DFT results

Crystal; Symmetry; Functional; Result; measured
MgC2O4Cl2; C2; r2SCAN+rVV10; atomic volume 20.1 Å^3/atom; -
FeBe4Si; F-43m, No. 216; r²SCAN; "theoretical density 4.06 g/cm^3; energy relative to competing phases -33 meV per atom; cohesive energy E_c 4.25 eV/atom"; -
VMn2B3; C2/c, No. 15; r²SCAN; "theoretical density 6.17 g/cm^3; energy relative to competing phases 62 meV per atom; cohesive energy E_c 5.51 eV/atom; density of states at the Fermi energy 0.40 per eV per atom"; -
NaAuF6; R-3, No. 148; HSE; atomic volume 16.1 Å^3/atom; -
LiNbN2; P2/c, No. 13; HSE; computed lowest direct bandgap 2.41 eV; -
cadmium monosulfide; P6_3/mmc, No. 194; GGA-PBE; enthalpy of formation -0.48 eV/atom; CdS (greenockite, P63mc): formation enthalpy -161.9 kJ/mol (298.15 K)
VFe3; Fm-3m, No. 225; GGA-PBE; "largest local moment 2.46 Bohr magnetons; magnetisation μ_0M 1.23 T; magnitude of the spin polarisation P at the Fermi energy 6 %; energy by which FM order is favored over the best competing order 99 meV per magnetic atom"; -
CrReF6; P-1, No. 2; r2SCAN+U; computed lowest direct bandgap 0.84 eV; -
AgMgVF6; Imma; r²SCAN; atomic volume 15.1 Å^3/atom; -
Fe2(O2)(P2O7); P-1, No. 2; r2SCAN+U; "theoretical density 2.76 g/cm^3; energy relative to competing phases 140 meV per atom"; -
ZnMnCl4; I-4, No. 82; r2SCAN+U+rVV10; enthalpy of formation -1.44 eV/atom; -
CuMn2(HAsO4)2(OH)2; P21/c; r²SCAN; "theoretical density 3.91 g/cm^3; energy relative to competing phases 52 meV per atom; cohesive energy E_c 4.18 eV/atom"; -
RbFeTe2O8; C2/m, No. 12; r2SCAN+U; "theoretical density 4.32 g/cm^3; energy relative to competing phases 135 meV per atom"; -
Li2BaGeS4; I-42m, No. 121; r²SCAN; clamped-ion permittivity ε_∞ computed with the r2SCAN functional 4.48; -
Hf2NbN2; I4/mmm; GGA-PBE; magnetization M 0.00 μB per atom; -
ZnNi2TeO6; R3, No. 146; HSE; computed E_gap 3.16 eV; -